According to r2SCAN, Nb3Ru2Mo4 (space group P-3m1) has a shear modulus (VRH average) of 96.38 GPa, a Young's modulus (Voigt–Reuss–Hill average) of 255.7 GPa, an elastic stiffness coefficient c12 of 171.6 GPa, an elastic stiffness coefficient c13 of 193.2 GPa, an elastic stiffness coefficient c33 of 369.0 GPa and an elastic stiffness coefficient c44 of 106.7 GPa. At the r2SCAN level, Cs₅AgO₂Te (space group P4/mmm) shows a shear modulus (VRH average) of 7.72 GPa, a Young's modulus (Voigt–Reuss–Hill average) of 20.44 GPa, an elastic stiffness coefficient c11 of 33.54 GPa, an elastic stiffness coefficient c12 of 8.85 GPa and an elastic stiffness coefficient c13 of 13.40 GPa. According to r2SCAN, WPt₇ (space group Fm3̄m) has a shear modulus (VRH average) of 76.65 GPa, a Young's modulus (Voigt–Reuss–Hill average) of 211.2 GPa, an elastic stiffness coefficient c11 of 361.6 GPa, an elastic stiffness coefficient c12 of 250.9 GPa, an elastic stiffness coefficient c44 of 95.35 GPa and a polycrystalline Poisson's ratio ν (Hill average) of 0.378. According to PBEsol, Na₂InBO₄ (space group I4̄) has a shear modulus (VRH average) of 32.96 GPa, a Young's modulus (Voigt–Reuss–Hill average) of 87.74 GPa, an elastic stiffness coefficient c11 of 173.2 GPa, an elastic stiffness coefficient c12 of 43.78 GPa and an elastic stiffness coefficient c13 of 79.11 GPa. According to PET-OMAD-S (machine-learned potential), Na₂MgZrSeS₃ (space group C2/m) (50% unlike-species pairs, C2/m ordering) has a shear modulus (VRH average) of 29.72 GPa, a Young's modulus (Voigt–Reuss–Hill average) of 74.24 GPa, a highest Γ-point phonon frequency of the simulation cell of 312.8 cm-1, an energy relative to the Pm ordering of -5.805 meV per atom, a polycrystalline Poisson's ratio ν (Hill average) of 0.249 and a polycrystalline longitudinal sound velocity of 5.110 km/s. According to PET-OMat-S (machine-learned potential), AgCrRh₂ (space group P4/mmm) has a shear modulus (VRH average) of 69.71 GPa, a Young's modulus (Voigt–Reuss–Hill average) of 183.7 GPa, an elastic stiffness coefficient c11 of 318.6 GPa, an elastic stiffness coefficient c12 of 74.46 GPa, an elastic stiffness coefficient c13 of 125.5 GPa and an elastic stiffness coefficient c33 of 226.1 GPa. At the MACE-MPA-0 (machine-learned potential) level, Pd₂Au₂Sn (space group P3m1) shows a shear modulus (VRH average) of 8.70 GPa, a Young's modulus (Voigt–Reuss–Hill average) of 25.40 GPa, an elastic stiffness coefficient c11 of 120.2 GPa, an elastic stiffness coefficient c12 of 113.2 GPa, an elastic stiffness coefficient c13 of 69.15 GPa and an elastic stiffness coefficient c33 of 198.8 GPa. At the PET-OMat-S (machine-learned potential) level, SrAu₂ (space group P6/mmm) (keeping the BaAu₂ lattice) shows a shear modulus (VRH average) of 12.75 GPa, a Young's modulus (Voigt–Reuss–Hill average) of 34.09 GPa, an elastic stiffness coefficient c11 of 72.31 GPa, an elastic stiffness coefficient c12 of 52.83 GPa, an elastic stiffness coefficient c13 of 12.85 GPa and an elastic stiffness coefficient c33 of 43.11 GPa.